Computed values

| crystal | case | theory | remark | result |
|---|---|---|---|---|
| bare AlN(10-10) | ordered monolayer of the phosphonic acid C6H7O3P (R-PO(OH)2 → RPO3H* + H*, R = phenyl, H* on a surface anion) | optB88-vdW on rev-vdW-DF2 geometries | this kind of calculation missed its lab check; at one density or more, protons moved, so the layer isn't quite the equation's product; at one density or more, the molecules pull a cation off the surface, and may etch it | surface coverage that minimizes the energy per molecule (out of 2.59, 3.24 and 4.32) 3.24 molecules/nm² |
| clean Pt(111) | ordered monolayer of the amine C8H19N (R-NH2 → RNH2*, R = octyl) | rev-vdW-DF2 | this kind of calculation missed its lab check | surface coverage that minimizes the energy per molecule (out of 3.75, 4.28 and 5) 3.75 molecules/nm² |
| bare La2O3(0001) in its hexagonal polymorph | ordered monolayer of the thiol C8H18S (R-SH → RS* + H*, R = octyl, H* on a surface anion) | BEEF-vdW on rev-vdW-DF2 geometries | this kind of calculation missed its lab check; at one density or more, includes a rearrangement of the surface | surface coverage that minimizes the energy per molecule (out of 2.99, 3.74 and 4.99) 3.74 molecules/nm² |
| bare Ta(110) | ordered monolayer of the carboxylic acid C12H22O2 (R-COOH → RCOO* + ½ H2, R = undec-10-enyl) | BEEF-vdW on rev-vdW-DF2 geometries | this kind of calculation missed its lab check; at one density or more, a carboxylate has bent over, and binds through its carbon too | surface coverage that minimizes the energy per molecule (out of 3.72, 4.35 and 5.21) 3.72 molecules/nm² |
| bare WC(0001), ending in W | ordered monolayer of the thiol C8H18S (R-SH → RS* + ½ H2, R = octyl) | BEEF-vdW on rev-vdW-DF2 geometries | this kind of calculation missed its lab check | surface coverage that minimizes the energy per molecule (out of 3.9, 4.55 and 5.47) 3.90 molecules/nm² |
| bare (10-10) surface of GaN | ordered monolayer of the phosphonic acid C4H11O3P (R-PO(OH)2 → RPO3H* + H*, R = butyl, H* on a surface anion) | r²SCAN+rVV10 on rev-vdW-DF2 geometries | this kind of calculation missed its lab check; at one density or more, protons moved, so the layer isn't quite the equation's product | surface coverage that minimizes the energy per molecule (out of 2.43, 3.04 and 4.06) 3.04 molecules/nm² |
| bare α-Al2O3(1-102) slab | ordered monolayer of the carboxylic acid C7H6O2 (R-COOH → RCOO* + H*, R = phenyl, H* on a surface anion) | r²SCAN+rVV10 on rev-vdW-DF2 geometries | this kind of calculation missed its lab check | surface density that minimises the energy per molecule, of the two values 2.74 and 4.11 4.11 molecules/nm² |
| bare rutile GeO2(110) | ordered monolayer of the phosphonic acid C10H6F17O3P (R-PO(OH)2 → RPO3H* + H*, R = 1H,1H,2H,2H-perfluorodecyl, H* on a surface anion) | rev-vdW-DF2 | this kind of calculation missed its lab check; sensitive to the slab's thickness; at one density or more, a proton has passed between the heads, so the equation gives their average form; at one density or more, protons moved, so the layer isn't quite the equation's product | surface coverage that minimizes the energy per molecule (out of 2.24, 2.8 and 3.74) 2.24 molecules/nm² |
| bare rutile TiO2(110) | ordered monolayer of the phosphonic acid C7H9O3P (R-PO(OH)2 → RPO3H* + H*, R = benzyl, H* on a surface anion) | rev-vdW-DF2 | this kind of calculation missed its lab check; sensitive to the slab's thickness; at one density or more, not every molecule is bonded to the surface; at one density or more, protons moved, so the layer isn't quite the equation's product | surface coverage that minimizes the energy per molecule (out of 2.61, 3.49 and 5.23) 2.61 molecules/nm² |
| bare (110) surface of RuO2 | ordered monolayer of the phosphonic acid C12H27O3P (R-PO(OH)2 → RPO3H* + H*, R = dodecyl, H* on a surface anion) | rev-vdW-DF2 | this kind of calculation missed its lab check; r2SCAN+rVV10's magnetism here may be an artefact; at one density or more, not every molecule is bonded to the surface; at one density or more, protons moved, so the layer isn't quite the equation's product; at one density or more, without spin, though the layer may be magnetic; at one density or more, a proton has passed between the heads, so the equation gives their average form | surface coverage that minimizes the energy per molecule (out of 2.55, 3.4 and 5.1) 2.55 molecules/nm² |
| (001) face of bare monoclinic WO3 | ordered monolayer of the carboxylic acid C7HF5O2 (R-COOH → RCOO* + H*, R = pentafluorophenyl, H* on a surface anion) | BEEF-vdW on rev-vdW-DF2 geometries | this kind of calculation missed its lab check; at one density or more, protons moved, so the layer isn't quite the equation's product | surface density that minimises the energy per molecule, of the two values 1.84 and 3.69 3.69 molecules/nm² |
| bare tetragonal SrTiO3(001), TiO2-ended | ordered monolayer of the alcohol C12H26O (R-OH → RO* + H*, R = dodecyl, H* on a surface anion) | BEEF-vdW on rev-vdW-DF2 geometries | this kind of calculation missed its lab check; at one density or more, protons moved, so the layer isn't quite the equation's product | surface density that minimises the energy per molecule, of the two values 3.3 and 4.95 3.30 molecules/nm² |